Simulation summary

wz-Al0.67Sc0.33N with a cation-site Ga concentration of 16.7%, biaxially strained (0%) (0001) film, single Al24Sc16Ga8N48 SQS, coherent polarization reversal through the layered hexagonal phase; PBEsol; spontaneous polarization (half the charge switched along c) 111.8 μC/cm²
wz-Al0.75Sc0.25N with a cation-site B concentration of 8.33%, biaxially strained (-1%) (0001) film, single Al32Sc12B4N48 SQS, coherent polarization reversal through the layered hexagonal phase; LDA; spontaneous polarization (half the charge switched along c) 125.0 μC/cm²